DFT results

With PBE, we obtain for SbVBi2I2 [P-6m2] (remark: doubtful: it includes the strain energy of another functional's geometry) an energy of formation of 0.2 eV per atom. Calculations on CrFeRh4Ge2 [R-3m] with PET-OMat-S (machine-learned potential) yield a volume of 14 Å³ per atom.